Computed values

hydroxylated monoclinic HfO$_{2}$($\bar{1}$11) surface (2.3 terminal OH/nm², 2.3 bridging OH/nm²), Cl atom (bonded to Hf of the surface) of intact adsorbed SOCl2, coverage 0.76 per nm² | PBEsol ΔSCF on r²SCAN+rVV10 geometries (remark: its lab check passed, but had no case like this; partly dissociated, with a bond stretched by over 18%; at best metastable, as a reacted form is lower) | E$_{B}$(Cl 2p3/2) (adsorbate-free surface E$_{vac}$ = 0, calibrated to one experimental line) 203.23 eV